Computed values

## PbZnS2(11-20) slab (R3m), 7.8 Å thick film
PBEsol results
IP: 5.23 eV